O1 Sn1 in #64, (110) surface plane, O termination above Sn, pattern: 2 of 2 that end so by r2SCAN+rVV10 => mean tensile surface stress (τ_11 + τ_22)/2 -0.1 N/m
diamond cubic Si in Fd-3m, Zn on Si's site next to interstitial C by hybrid DFT (HSE06) (remark: Zn_Si–C_i(0) can rearrange into a lower defect; Zn_Si–C_i(0) has rearranged away from the named sites; the host may rearrange around Zn_Si–C_i(0); Zn_Si–C_i can rearrange into a lower defect) => acceptor ionization energy (0/-) 0.68 eV, trap depth E_c − E_t (0/-) 0.46 eV